Computed values

According to GGA-PBE, rhombohedral Sr2ScRuO6 (space group R-3) has a formation energy of -2.50 eV per atom.
According to GGA-PBE, PbZrO3 (space group P4mm) has a formation energy of -2.43 eV per atom.
According to GGA-PBEsol, Mg2Sb3AsO12 (space group Cmm2) has a formation energy of -1.75 eV per atom.
According to r²SCAN+D3(BJ)-ATM, In$_{5}$AlSb$_{4}$As$_{2}$ (space group Cm, monoclinic) has a formation energy of -0.26 eV per atom.
At the LAK level, orthorhombic Pb3SSeTe (space group Imm2) (remark: doubtful: it includes the strain energy of another functional's geometry) shows a formation energy of -0.60 eV per atom.
According to GGA-PBEsol, Sc$_{2}$GaAlS$_{6}$ (space group R3, rhombohedral) has a formation energy of -1.34 eV per atom.
According to rev-vdW-DF2, TiSi2C2Sn (space group P3m1) has a formation energy of 0.09 eV per atom.
At the GGA-PBEsol level, Sr$_{5}$Cd$_{4}$Al (space group P4/mmm, tetragonal) shows a formation energy of -0.26 eV per atom.
At the PET-OMat-S (machine-learned potential) level, Fe3Au (space group Pm-3m) shows a formation energy of 0.13 eV per atom.
At the revTPSS level, WMoO$_{6}$ (space group Cmm2, orthorhombic) (remark: doubtful: it includes the strain energy of another functional's geometry) shows a formation energy of -1.91 eV per atom.
At the r²SCAN level, GeMoCSn (space group P3m1, trigonal) (remark: doubtful: it includes the strain energy of another functional's geometry) shows a formation energy of 0.77 eV per atom.
According to GGA-PBE, WMoSe4 (space group P-6m2) (remark: doubtful: it includes the strain energy of another functional's geometry) has a formation energy of -0.58 eV per atom.